{"formula": "MgBePN3", "sg": "Cm", "xc": "PET-OMAD-S (machine-learned potential)", "transverse speed of sound in a polycrystal [km/s]": 5.472, "elastic Debye temperature [K]": 856.4}
{"formula": "InGaO3", "sg": "Cmc2_1", "xc": "SCAN+rVV10", "formation energy [eV/atom]": -1.93}
{"formula": "NiAs-type AlAs", "sg": "P6_3/mmc", "case": "-2.4% biaxial strain in the (0001) plane", "xc": "LDA", "remark": "doubtful", "energy relative to the unstrained cell [meV/atom]": 10.07}
{"formula": "K3TaSeTe3", "sg": "R3m", "case": "+2.4% uniaxial strain along [1-100]", "xc": "PBEsol", "computed smallest direct gap [eV]": 1.258}
{"formula": "InAl2Ga4P4Sb3", "sg": "Cm", "xc": "HSE06", "volume [Å³/atom]": 24.4}
{"formula": "LiAu2Si", "sg": "Fm-3m", "xc": "PET-OMat-S (machine-learned potential)", "volume [Å³/atom]": 15.6}
{"formula": "Ti8Fe2ZnCd", "sg": "I4/mmm", "case": "+0.75% uniaxial strain along [001]", "xc": "vdW-DF-cx", "density of states within about 0.4 eV of the Fermi level [states/eV per atom]": 0.835}
{"formula": "dhcp Pd", "measured": "Pd (fcc, Fm-3m): bulk modulus = 187 GPa (298 K, annealed)", "xc": "LDA", "bulk modulus [GPa]": 226}